Compound	Space group	Case	Functional	Remark	Result	experimental value
AgInMg14	P4/mmm, #123	neutral interstitial nitrogen, 32-atom supercell, referenced to the pure elements	PBEsol	-	formation energy -1.40 eV	-
LaPdGa2Si	Imm2	(100) surface, 12.5 Å film	WC	-	density of states within about 0.2 eV of the Fermi level 0.417 states/eV per atom	-
Au3Ca4Zn	Pmm2, #25	-	HSE06	-	calculated band gap 0.00 eV	-
Nb3GaC	Cmcm	Hf substituting for Nb (14-fold site), 1 in 18	r2SCAN	-	lattice constant a 3.297 Å; lattice constant b 10.72 Å; lattice constant c 8.463 Å; mean distance from the doped site to its 2 nearest neighbours 2.216 Å; change in volume per atom 0.641 %	-
AgCuSb	P4/nmm, #129	antimony-site silicon, 1 in every 8 substituted	r2SCAN	-	density of states within about 0.4 eV of the Fermi level 0.314 states/eV per atom	-
Ca4GeS5	I4	-	HSE06	-	median energy of the optical transitions 6.419 eV	-
LaScZn2	P4/mmm, #123	(110) face, 9.7 Å thick	r2SCAN	doubtful	density of states within about 0.2 eV of the Fermi level 1.000 states/eV per atom	-
ordered Sn0.4Ge0.6Se0.2Te0.8	R3m, #160	-	PET-OMAD-S (machine-learned potential)	-	formation energy -0.20 eV per atom	-
INaO6Pd	P312, #149	(11-20) face, 7.7 Å thick	r2SCAN	-	mean distance to the nearest neighbour 1.914 Å; distance between the film's outermost nuclei 7.357 Å; shortest distance between two atoms 1.780 Å	-
BaSrCaFeO6	F-43m	neutral H interstitial, 30-atom cell, from the pure elements	PBEsol	-	formation energy -1.90 eV	-
B2Fe6Si	Immm, #71	-	optB88-vdW	-	density of states within about 0.4 eV of the Fermi level 1.065 states/eV per atom; spin polarisation near the Fermi level -11.23 %; largest spin moment on one atom 1.563 μB	-
CsRb2BiF6	R3	neutral H interstitial, 40-atom cell	MS0	doubtful	net spin moment of the cell 0.000 μB; largest spin moment on one atom 0.000 μB	-
HfN2Zn	R-3m, #166	-	vdW-DF3-opt1	doubtful	mean electron effective mass 0.49 electron masses	-
CaYPt4Sn2	P-6m2	Ag substituting for Pt (next to 3 Ca, 4 Pt, 3 Sn and 1 Y), 1 in 16	AM05	doubtful: it includes the strain energy of another functional's geometry	substitution energy 0.80 eV	-
Ga3LaMg9	P-1, #2	magnesium-site silver (12-fold site), 1 in every 18 substituted	SG4	-	density of states within about 0.4 eV of the Fermi level 0.388 states/eV per atom	-
Al3CoCu3Ir2	Fmm2, #42	-	r2SCAN	-	volume 12.6 Å³ per atom	-
Ca4Pt3	R-3m	-	r²SCAN+SOC	-	volume 23.7 Å³ per atom	-
Cr6Ti7	R-3m, #166	-	PBEsol	-	density of states within about 0.4 eV of the Fermi level 1.183 states/eV per atom; shear modulus (Hill average) 42.92 GPa; Young's modulus (Hill average) 118.9 GPa; elastic constant C11 252.3 GPa; elastic constant C12 164.2 GPa; elastic constant C13 120.5 GPa	-
UNiO4	Imma	neutral O vacancy (next to 2 Ni and 1 U), 24-atom cell	r2SCAN	-	net spin moment of the cell 9.999 μB; largest spin moment on one atom 1.662 μB	-
TaO2	I41/a	(110) surface, 10.2 Å film	SG4	-	density of states within about 0.2 eV of the Fermi level 0.235 states/eV per atom	-
MoV5	C2/m, #12	(110) face, 11.0 Å thick	PBEsol	-	work function 3.96 eV	-
NO2SrTa	I4cm, #108	strontium-site barium, 1 in every 8 substituted	HSE06	-	calculated widest gap near the Fermi level 2.757 eV; calculated gap between filled and empty levels 2.757 eV	undoped NO2SrTa (I4/mcm): band gap = 2.1 eV
La3Sb2Sn	Immm, #71	-	HSE12s	-	density of states within about 0.2 eV of the Fermi level 0.469 states/eV per atom	-
ordered Sn1.5Si0.5GeN4	Cm, #8	-	r2SCAN	-	longitudinal speed of sound in a polycrystal 7.585 km/s; transverse speed of sound in a polycrystal 4.398 km/s; elastic Debye temperature 648.0 K	-
AsCa3P2	P-62m, #189	neutral interstitial arsenic, 36-atom supercell, referenced to the pure elements	LDA	doubtful: it includes the strain energy of another functional's geometry	formation energy 0.62 eV	-
La4CoPd	P2/m	-	r2SCAN	-	calculated band gap 0.00 eV	-
ordered In0.25Ga0.75Se0.75S0.25	-	gallium-site zinc (next to 1 In, 1 S and 2 Se) in a sheet, 1 in every 12 substituted	r²SCAN+rVV10	doubtful: it includes the strain energy of another functional's geometry	substitution energy 0.75 eV	-
H6NC2OCl	P21/m	P substituting for C (next to 3 H), 1 in 8	TASK	-	net spin moment of the cell 0.996 μB; largest spin moment on one atom 0.249 μB	-
AgGaTe2 (silver gallium ditelluride)	R3m, #160	(11-20) face, 8.9 Å thick	r2SCAN	-	ionization potential 5.23 eV	-
Ag8Ca11Ga4La	I4/mmm, #139	-	r²SCAN+SOC	-	density of states within about 0.4 eV of the Fermi level 0.629 states/eV per atom	-
CrFeSb4	P2/m, #10	(110) face, 11.1 Å thick	r²SCAN+rVV10	-	net magnetic moment 0.94 μB per atom	-
Pt3Zn2	P4/mmm, #123	-	BEEF-vdW	-	density of states within about 0.2 eV of the Fermi level 0.459 states/eV per atom	-